When the band of the C-C stretch of CH bonded to two C and Mg (the lower in wavenumber of 2 such; one mode per cell) at the reacting site after the step O-SiMe3* + MgCp2 → O-Mg(C5H5)* + Si(C5H5)Me3 (earlier: SiMe3(NMe2) binds at O-H and loses NMe2 as HNMe2) on (101) surface of α-cristobalite SiO₂ with 4.9 Q³ silanols/nm² (1.6 nm² cell) is calculated with r2SCAN+rVV10 (remark: not checked against measurements; the product may have lower forms), the IR band intensity per simulation cell (electric field along the surface normal) is 0.1 km/mol.